DFT results

GGA-PBEsol gives the L12 MgAg3 (111) surface (slab thickness = 7.1 Å) a work function of 4.3 eV. HSE06@PBE gives V_O^0 (site 4 of 4) in Hf2 O8 Si1 Sn1 (space group Cmm2) (periodic cell with 24 atoms) a theoretical widest gap near the Fermi level of 2.969 eV and a theoretical gap between filled and empty levels of 2.969 eV.